First-principles data

At the DFT-PBEsol level, Sc<sub>5</sub>Te<sub>8</sub> (C2/m, monoclinic) shows an average DOS within approximately ±0.4 eV of the Fermi level of 0.270 states/eV per atom. According to mBEEF, the (0001) surface of VRu<sub>3</sub> (P6<sub>3</sub>/mmc, hexagonal) (4.2 Å film) has a work function of 4.71 eV. According to DFT-r2SCAN, a neutral Zr vacancy in ZrNbW4 (F-43m) (24-atom cell) has a mean outward relaxation of the nearest neighbours around the defect of -0.027 Å and a maximum displacement of a host atom from its unrelaxed position of 0.028 Å. According to BEEF-vdW, indium substituting for manganese (InMn) in MnCo<sub>2</sub>Sn (Fm-3m, cubic) (1 in 8) (remark: doubtful: it includes the strain energy of another functional's geometry) has a substitutional energy of 1.31 eV.